[r²SCAN] MoBe2C2 (space group #194): shear modulus = 247 GPa, Young's modulus = 572 GPa
[r²SCAN] Y2CrO6 (space group #15): net moment = 0.00 μB per atom
[r²SCAN] Sr6C (space group #162): net moment = 0.00 μB per atom
[r²SCAN+U+rVV10] Li2MoP5O15 (space group #11): gain of a spin spiral over the lowest collinear order = 0.0 meV per magnetic atom, angle from collinear of the spiral's nearest spins that turn = 0.00 °, twist of the spin spiral = 0 ° per nm
[r²SCAN+rVV10] Bi2IrVTe6 (space group #7): net moment = 0.00 μB per atom
[r²SCAN] (10-11) Zr3Os3Si2B surface (space group #189): surface energy = 2.42 J/m²
[r²SCAN] ZrNbMn3Al (space group #186): largest atomic moment = 3.13 μB, magnetisation = 0.00 T, size of the spin polarisation at Fermi level = 0.00 %, lead of parallel spins over the best other order = -135 meV per magnetic atom
[GGA-PBEsol] Mg3NiO4 (space group #139): bulk modulus = 172 GPa